Calculated properties

WTaRh3Al7 (#149) by PBEsol (remark: doubtful: it includes the strain energy of another functional's geometry) => enthalpy of formation -0.31 eV atom⁻¹
ScCu2InO4 (C2/m), +0.75% uniaxial strain along [001] by r2SCAN => largest In–ligand distance in the first coordination shell 2.205 Å, average lateral strain -0.187 %